Computed values

| formula | case | theory | remark | ΔH_f (E_F = E_VBM + E_g/2) [eV] | energetically most favorable charge state, Fermi level halfway between VBM and CBM [e] | formation energy at the VBM for charge state +1 [eV] | formation energy at the VBM for charge state -1 [eV] |
|---|---|---|---|---|---|---|---|
| t-hafnia | substitutional Al on the Hf site, chemical potentials referenced to the elemental phases | HSE06 | a hybrid suits this metal reservoir poorly; not checked against measurements | 2.76 | -1 | 2.90 | 5.92 |